Simulation summary

compound, system, theory, remark, result
a free-standing (111) film of 5 cation layers cut from polar orthorhombic (Pca21) ZrO2, "polar axis c, at -1.5% biaxial strain, bare", r²SCAN+rVV10, not checked against measurements, average cation Bader charge in cation layer 1 (counted from the positive polar surface) 2.65 e; average cation Bader charge in cation layer 2 (counted from the positive polar surface) 2.68 e; average cation Bader charge in cation layer 3 (counted from the positive polar surface) 2.68 e; average cation Bader charge in cation layer 4 (counted from the positive polar surface) 2.68 e; average cation Bader charge in cation layer 5 (counted from the positive polar surface) 2.65 e
a free-standing (111) film of 8 cation layers cut from monoclinic (P21/c) HfO2, with 4 × (O replaced by 2 F) on each face per 49 Å² cell, r²SCAN+rVV10, not checked against measurements, "average Bader charge on the cations of cation plane 1, counting inwards from the surface (mean of the two sides) 2.73 e; average Bader charge on the cations of cation plane 2, counting inwards from the surface (mean of the two sides) 2.65 e; average Bader charge on the cations of cation plane 3, counting inwards from the surface (mean of the two sides) 2.65 e; average Bader charge on the cations of cation plane 4, counting inwards from the surface (mean of the two sides) 2.65 e"
free-standing (100) slab of monoclinic (P21/c) Hf0.5Zr0.5O2 with 6 cation layers, "layered Hf/Zr ordering, 4 adsorbed H2O per face, 27 Å² surface cell", r²SCAN+rVV10, not checked against measurements; some molecules are loosely bound and turn easily; sensitive to the arrangement of H, mean QTAIM charge of the cations in cation plane 1 from the surface with the higher vacuum level 2.68 e; mean QTAIM charge of the cations in cation plane 2 from the surface with the higher vacuum level 2.67 e; mean QTAIM charge of the cations in cation plane 3 from the surface with the higher vacuum level 2.66 e; mean QTAIM charge of the cations in cation plane 4 from the surface with the higher vacuum level 2.66 e; mean QTAIM charge of the cations in cation plane 5 from the surface with the higher vacuum level 2.67 e; mean QTAIM charge of the cations in cation plane 6 from the surface with the higher vacuum level 2.67 e